Calculations on a sheet of Hf2S3Te (C2/m) (4 layers) with DFT-r2SCAN yield a conduction band minimum below the vacuum level of 5.0 eV.
With DFT-PBEsol, we obtain for a sheet of ZrP2O6F2 a conduction band minimum below the vacuum level of 3.7 eV.
Calculations on a sheet of rhombohedral SbSeCl (#166) (5L) with DFT (LDA) (remark: doubtful) yield a conduction band minimum below the vacuum level of 5.7 eV.
With SCAN+rVV10, we obtain for the (010) surface of Na2CrF4 (P21/c) (18.7 Å film) a conduction band minimum below the vacuum level of 1.2 eV.
Calculations on the (311) face of cubic thorium disulfide (#225) (film thickness 11.9 Å) with r2SCAN+rVV10 yield a conduction band minimum below the vacuum level of 3.2 eV.
Calculations on the (100) face of tetragonal Rb2AgAuH6 (#139) (film thickness 11.7 Å) with DFT-PBEsol yield a conduction band minimum below the vacuum level of 2.3 eV.
With DFT-r2SCAN, we obtain for a sheet of WMoS2Se2 (remark: doubtful) a conduction band minimum below the vacuum level of 3.7 eV.
Calculations on a sheet of AgBSe2 with DFT-HSE06 yield a conduction band minimum below the vacuum level of 3.7 eV.
Calculations on the (11-20) face of hexagonal CsSnSb (#186) (film thickness 6.7 Å) with DFT-r2SCAN yield a conduction band minimum below the vacuum level of 2.1 eV.
With HISS+SOC, we obtain for the (100) surface of Tl2HgSnTe4 (I-42m) (8.4 Å film) a conduction band minimum below the vacuum level of 4.4 eV.
Calculations on the (100) face of tetragonal Al5P4Sb (#82) (film thickness 4.4 Å) with BLYP+D3 yield a conduction band minimum below the vacuum level of 4.4 eV.
With DFT-HSE06, we obtain for the (110) face of monoclinic Tl2ReCl2Br4 (#12) (film thickness 11.5 Å) (remark: not the ground state) a conduction band minimum below the vacuum level of 4.3 eV.
With N12, we obtain for the (11-20) surface of ZnAlAsS (R3m) (9.8 Å film) a conduction band minimum below the vacuum level of 3.6 eV.
Calculations on the (010) surface of MgCdS2 (Pmc21) (14.1 Å film) with TASK yield a conduction band minimum below the vacuum level of 2.8 eV.
With PBEsol+D3, we obtain for the (010) surface of Mg2Cd2ZnS5 (Cm) (6.0 Å film) a conduction band minimum below the vacuum level of 3.3 eV.
Calculations on a sheet of monoclinic SrMg2I6 (#12) (2L) with mTASK yield a conduction band minimum below the vacuum level of 1.1 eV.